According to DFT (PBEsol), the (001) surface plane of MnP-type nickel monosilicide (thickness t = 11.0 Å) has an electronic DOS in a window of about ±0.2 eV centered on the Fermi energy of 0.386 states/eV per atom.

At the DFT (PBE) level, the (100) surface plane of CoFe2Ni3 in C2 (thickness t = 6.1 Å) shows an electronic DOS in a window of about ±0.2 eV centered on the Fermi energy of 1.161 states/eV per atom, a spin polarization ratio near the Fermi energy of -68.00 % and a largest local magnetic moment (spin contribution) of 2.849 μ_B.

According to DFT-LDA, the (111) surface of Ni in Fm-3m (5.9 Å film) has an electronic DOS in a window of about ±0.2 eV centered on the Fermi energy of 1.834 states/eV per atom, a spin polarization ratio near the Fermi energy of -83.08 % and a largest local magnetic moment (spin contribution) of 0.772 μ_B.

According to DFT-LDA, CCrNZr in P3m1 has an electronic DOS in a window of about ±0.2 eV centered on the Fermi energy of 0.934 states/eV per atom, an average Fermi velocity of 2.107 10⁵ m/s and a largest local magnetic moment (spin contribution) of 0.000 μ_B.

According to BLYP, silver has an electronic DOS in a window of about ±0.2 eV centered on the Fermi energy of 0.277 states/eV per atom and an average Fermi velocity of 14.29 10⁵ m/s.

According to DFT (PBEsol), the (10-10) surface plane of AuCuIn2 in P-3m1 (thickness t = 14.6 Å) (remark: doubtful) has an electronic DOS in a window of about ±0.2 eV centered on the Fermi energy of 0.395 states/eV per atom.

At the vdW-DF level, a (010) film of WMo2 (about 9 Å thick ({110} on the underlying cubic axes)) shows an electronic DOS in a window of about ±0.2 eV centered on the Fermi energy of 0.929 states/eV per atom.

According to DFT-LDA, the (010) surface of TiAl2 in Cmmm (17.9 Å film) has an electronic DOS in a window of about ±0.2 eV centered on the Fermi energy of 0.447 states/eV per atom.